Computed values

an O vacancy near the interface of amorphous Al2O3 on amorphous SiO2, 3.0 Å into the amorphous SiO2 from interface 2, at a site bonded to 2 Si, Fermi level at the VBM of amorphous Al2O3, against O2 molecules
functional: DFT (r2SCAN)
remark: one site in one model; not checked against measurements
formation energy, charge state +1: 4.33 eV
formation energy, charge state 0: 5.57 eV

the gas-phase ion-pair formation e⁻ + CF2Br2 → CFBr2⁺ + F⁻ + e⁻
functional: PBE0-D3(BJ)//ωB97X-D3(BJ)
remark: not checked against measurements
thermochemical reaction threshold ΔE(0 K): 9.50 eV

gaseous SnMe(NMe2)⁺, doublet, cation of: (dimethylamido)(methyl)tin
functional: ωB97X-D3(BJ)
vibrational zero-point energy: 3.140 eV

CH3NHCH adsorbed on Ni(111)
functional: rev-vdW-DF2
remark: this method missed its lab check
formation energy taking CH4(g), NH3(g) and H2(g) as reference states: 1.74 eV

Ru(0001) with a quarter monolayer of atomic oxygen adsorbed at hcp hollows in a (2×2) arrangement, N atom (bonded to 2 C and Hf, and to Ru of the surface; one of 2 alike) of intact adsorbed Hf(NMe2)4, areal coverage of 0.99 per square nanometer
functional: r2SCAN+rVV10
length of the shortest nitrogen–carbon bond: 1.47 Å
distance from N to its farthest bonded C neighbor: 1.48 Å
bond distance R(N–Hf): 2.37 Å
distance from adsorbate N to the bonded surface Ru atom: 2.26 Å
z − z(top heavy atom of the adsorbate-free surface): 1.1 Å

β-Ga2O3, C_O–H_i complex, charge 0, spin 1/2, on the O site with 3 Ga at a mean 1.91 Å, about Cs symmetry, nucleus: Ga with 4 O at 1.83 to 1.87 Å, 3.51 Å from the atom with the most spin, mean of 2 alike
functional: hybrid DFT (HSE06)
remark: this charge is never the stable one
net spin within the atom's Voronoi cell: -0.001 electrons
p-orbital spin population in the atom's PAW sphere: -0.001 electrons

free-standing ZrO2 slab (parent phase: antipolar orthorhombic Pbca, orientation: (100), cation layers: 6), indexing cell 10.1 Å × 5.3 Å × 5.1 Å, HCl uptake of 1 per 27 Å² per side
functional: r2SCAN+rVV10
remark: not checked against measurements
mean interplanar spacing of cation planes 1 and 2 over both film surfaces, indexed from each surface inwards: 2.333 Å
mean interplanar spacing of cation planes 2 and 3 over both film surfaces, indexed from each surface inwards: 2.713 Å
mean interplanar spacing of cation planes 3 and 4 over both film surfaces, indexed from each surface inwards: 2.326 Å

hydroxylated α-Al2O3(0001), with 15.3 bridging OH per nm², band of the symmetric Mo-F stretch of F bonded to Mo (mixed with the Al-O stretch of OH bonded to two Al; bend of OH bonded to two Al; one mode per cell) at the reacting site after the step O-H* + MoF6 → O-MoF5* + HF, 1.4 nm² cell
functional: DFT (PBEsol)
remark: such values missed their lab check in r2SCAN+rVV10; the product may have lower forms
harmonic frequency ω: 680 cm⁻¹

Al at the Σ13(431)[-111] symmetric tilt GB in bcc Mo, on Mo sites, solute coverage 3.95 atoms/nm²
functional: LAK + Landauer transport
remark: the same calculation in r2SCAN missed its lab check on pure metals' clean boundaries; may not be converged
segregation-induced change in GB specific resistance: 0.289 fΩ m²
resistance–area product (RA): 1.15 fΩ m²
average probability of electron reflection: 56.7 %
Landauer conductance per unit area: 0.4922 ×10¹⁵ S/m²

amorphous oxide with a metal composition of In:Ga:Zn = 2:1:1, In atom (bonded to 4 O at 2.04 to 2.11 Å), pristine structure from quench run 7
functional: LAK on r2SCAN geometries
remark: such values missed their lab check, which had only other elements; a learned potential made the glass; the sign means little, as η is near 1
indium-115 quadrupolar coupling C_Q: 199 MHz

(111)-oriented Si slab with one Si-H bond per top atom, to which 5.2 HCl per nm² is then added, recoil ejection of Cl from the surface, topmost Cl, bonded to 1 surface Si atom, initial velocity along the outward normal, 1.15 nm² supercell, T = 0 K
functional: DFT (r2SCAN)
remark: Bader's method divides the host's own bonds unreliably
pre-recoil average Bader net charge of the silicon atoms bonded to it: 1.83 e

amorphous InGaZnO4, O atom (bonded to 1 In, 2 Ga and 1 Zn; 2.70 Å from the defect) at interstitial H (charge -1; as H on metal; nearest metals Ga at 1.6 Å, Zn at 1.8 Å, Ga at 2.9 Å, In at 3.0 Å and Ga at 3.2 Å)
functional: DFT (r2SCAN)
remark: such values missed their lab check; a learned potential made the glass; usually not the lowest form at this charge
¹⁷O NMR quadrupolar coupling parameter C_Q: -2.56 MHz
quadrupolar asymmetry: 0.56